DFT results

When cleavage of the SiF2Cl–Cl bond in gas-phase SiF2Cl2 is calculated with r2SCAN-D4//ωB97X-D3(BJ) (remark: not checked against measurements), the BDE at 0 K is 4.81 eV.
When the gas-phase dissociation Si(nBu)F2 → Si(nBu)F + F is calculated with r2SCAN-D4//ωB97X-D3(BJ) (remark: not checked against measurements), the BDE at 0 K is 5.48 eV.
When the gas-phase dissociation Zr(NMe2)(OH)2 → Zr(NMe2)(OH) + OH is calculated with CCSD(T)//ωB97X-D3(BJ) (remark: not checked against measurements; a ground state's spin is unsure), the BDE at 0 K is 5.76 eV.
When the gas-phase dissociation SeH(NHMe) → Se(NHMe) + H is calculated with ωB97M-V//ωB97X-D3(BJ) (remark: not checked against measurements), the BDE at 0 K is 2.74 eV.